At the r²SCAN ΔSCF on HSE06 geometries level, an As atom (bonded to 2 Ga at 2.52 Å and 2 In at 2.58 to 2.66 Å; 3.0 Å from the defect's centre; 6.8 Å into the In0.5Ga0.5As from the interface) at interstitial H (charge +1; 9.0 Å into the In0.5Ga0.5As from the interface) in a stack of Al2O3/As-terminated In0.5Ga0.5As(001) (remark: atoms' shifts narrowly missed their lab check; one small model of the interface; the alloy is an ordered stand-in) shows an As 3d core-level shift relative to the mean binding energy inside defect-free In0.5Ga0.5As of 0.34 eV.